reaction Rh(hfac)(CO)2* → Rh(CO)2* + hfac* on Rh(111) precovered with 5.7 NH per nm², 1.57 nm² cell, hfac: hexafluoroacetylacetonate by r²SCAN+rVV10//rev-vdW-DF2 (remark: the same calculation in rev-vdW-DF2 missed its lab check on clean surfaces' barriers; the barrier may be too high, as the path starts above the reactants' lowest state; the slab's lower magnetic state isn't used) -> transition-state energy relative to the adsorbed reactant 2.39 eV, ETS − E(gas-phase reactant) -0.96 eV, difference in gas-referenced transition-state energy between the covered and clean surfaces (covered − clean) 2.40 eV
the reaction Ta(NH2)F5* → Ta(NH2)F4* + F* on N-terminated ε-TaN(10-11) by RPBE//rev-vdW-DF2 (remark: a bond is so stretched that an adsorbate may be little more than its pieces; the top lies below the separated reactants or products) -> transition-state energy relative to the adsorbed reactant -0.01 eV